According to PBE0, C on Al's site next to Zn on Al's site in α-Al2O3 in R-3c (remark: C_Al–Zn_Al(-3) has rearranged away from the named sites; the host may rearrange around C_Al–Zn_Al(-3)) has a metastable trap level Et − Ev (−3/−4) of 7.08 eV.
According to DFT-HSE06, a defect pair of a substitutional lanthanum impurity at the hafnium site and the fluorine interstitial in baddeleyite-type HfO2 has a metastable trap level Et − Ev (−1/−2) of 1.57 eV and a metastable trap depth Ec − Et (−1/−2) of 4.12 eV.